{"formula": "MoS2 nanosheet one layer thick, carrying 11.5 H adatoms per square nanometre", "case": "1.40 nm² cell", "xc": "r2SCAN+rVV10", "remark": "a rebuilt layer, which a real surface needn't reach; from a provisional projection", "ICOHP_avg,before of retained Mo–S back bonds for surface Mo that ends up bonded to 2 added H [eV]": -3.46, "bond-averaged ICOHP for intact back bonds from surface Mo with 2 added H to neighboring S, after modification [eV]": -3.53}